[r²SCAN] Mg2ZrPd2 (space group Cmmm, orthorhombic): spectral width of the indefinite-permittivity range = 0.00 eV, mean imaginary part of the interband dielectric function from 800 to 2500 nm = 30